Calculated properties

We ran optB88-vdW//rev-vdW-DF2 on CH₃CH₂CH₂CH* on Al-terminated Al₃Ti(110) (remark: the same calculation in rev-vdW-DF2 missed its lab check) and found that its ΔE_form (ref. CH₄(g) and H₂(g)) is 2.59 eV.
We ran PBEsol on Ba-substituted perovskite SrHfO₃ (2 Ba on Sr sites per 8 formula units) (monodomain at 0 K and constant strain, one unstressed quasi-random configuration, SG P21/m, pseudocubic lattice parameters a ≤ b ≤ c) (remark: the same calculation in r2SCAN+rVV10 missed its lab check) and found that its average static permittivity ⟨ε_s⟩ is 33.4, its static dielectric constant along a is 34.1, its static permittivity ε_b is 35.3 and its static permittivity ε_c is 30.6.